DFT results

ordered K₂Na₀.₂₅Li₀.₇₅As (space group Imm2, orthorhombic), on the lattice of K8NaLi3P4; DFT (PBEsol); hole mass (harmonic mean over directions): 0.745 m_e
ordered Mg₀.₂Zn₀.₄Hg₀.₄Te (space group Cm, monoclinic); DFT (r2SCAN); hole mass (harmonic mean over directions): 0.198 m_e
C₂₂H₂₄S₂ (space group P1̄, triclinic), at 1 GPa; r2SCAN+D4 (remark: doubtful); hole mass (harmonic mean over directions): 2.464 m_e
GaBr₂I (space group C2/m, monoclinic); vdW-DF (remark: doubtful); hole mass (harmonic mean over directions): 1.945 m_e
PbSnS₂ (space group Amm2, orthorhombic); r2SCAN+SOC (remark: doubtful); hole mass (harmonic mean over directions): 0.212 m_e
ordered CuGa₀.₅Al₀.₅S₂ (space group I4̄, tetragonal), +3% uniaxial strain along [110], other dimensions held; DFT (PBEsol); hole mass (harmonic mean over directions): 0.510 m_e; energy relative to the unstrained cell: 6.923 meV/atom; uniaxial stress, positive in tension: 4.146 GPa
silicon dioxide (space group P1, triclinic), +2% uniaxial strain along [100], other dimensions held; DFT (PBEsol) (remark: doubtful: it relaxed to a cell whose proportions differ from the given one's by over 8%); hole mass (harmonic mean over directions): 4.569 m_e; energy relative to the unstrained cell: 2.537 meV/atom; uniaxial stress, positive in tension: 2.481 GPa
ordered Sn₀.₅Ge₀.₅SSe (space group Cm, monoclinic), +2% biaxial strain in the (100) plane; r2SCAN+D3(BJ); hole mass (harmonic mean over directions): 0.780 m_e; energy relative to the unstrained cell: 8.632 meV/atom; mean in-plane stress, positive in tension: 2.972 GPa
Pb₂MgSe₃ (space group Immm, orthorhombic), +3% biaxial strain in the (001) plane, other dimensions held; DFT (LDA); hole mass (harmonic mean over directions): 0.192 m_e; energy relative to the unstrained cell: 17.92 meV/atom; mean in-plane stress, positive in tension: 3.601 GPa
C₁₈H₄F₄N₄S₄ (space group P1̄, triclinic); r2SCAN+rVV10; hole mass (harmonic mean over directions): 2.385 m_e
Ag4Y3SbO4S4 (space group I4mm), on the lattice of Ag4Bi3SbO4S4; DFT (PBEsol); hole mass (harmonic mean over directions): 1.006 m_e
LiCdPS4 (space group I-4); TASK; hole mass (harmonic mean over directions): 1.158 m_e
IBr₃ (space group P1̄, triclinic), at 3 GPa; DFT (LDA); hole mass (harmonic mean over directions): 1.641 m_e
C₉H₁₀N₂ (space group P2₁, monoclinic); SCAN+rVV10; hole mass (harmonic mean over directions): 3.061 m_e
ferroelectric orthorhombic zirconium oxide, -1.5% biaxial strain in the (010) plane; MS1; hole mass (harmonic mean over directions): 1.841 m_e
GeTiO₃ (space group P4mm, tetragonal), at 4 GPa; OFR2; hole mass (harmonic mean over directions): 0.568 m_e